{"compound": "wurtzite CdS (P63mc) with In on 2.78% of the Cd sites (5.5×10²⁰ cm⁻³)", "system": "periodic array of neutral dopants, at the undoped r2SCAN+rVV10 lattice, no spin-orbit coupling", "method": "LAK on r2SCAN geometries", "remark": "the same calculation in HSE06 missed its lab check", "rise of the absorption edge (undoped host with as many electrons in rigid bands) [eV]": 1.026, "optical effective mass (undoped host with as many electrons in rigid bands) [m_e]": 0.382, "unscreened plasma energy (undoped host with as many electrons in rigid bands) [eV]": 1.41}